First-principles data

| Compound | Symmetry | System | Method | Remark | Result |
|---|---|---|---|---|---|
| In2ScAlO6 | Cm | -3% uniaxial strain along [100], other dimensions held | LDA | doubtful | hole mass (harmonic mean over directions) 2.862 m_e |
| GaAlAs<sub>2</sub> | Cm, no. 8 | [100] axis strained uniaxially by -1.6% | PBEsol | - | hole mass (harmonic mean over directions) 0.160 m_e; energy relative to the unstrained cell 2.269 meV/atom; uniaxial stress, positive in tension -1.961 GPa |